DFT results

crystal; system; functional; remark; Bader charge of Hf (ground state) [e]; Bader charge of Hf (with the core hole, counting its charge) [e]
pristine monoclinic HfO₂(1̄11); "surface Hf atom (bonded to 6 O, and to S of the adsorbate; 1.3 Å below the adsorbate-free surface's top heavy atom) beside reacted MeSH (split into CH3S (on Hf) and H (on O)), adsorbate coverage of 0.76 per nm²"; r2SCAN on r2SCAN+rVV10 geometries; other products may be lower; 2.58; 2.66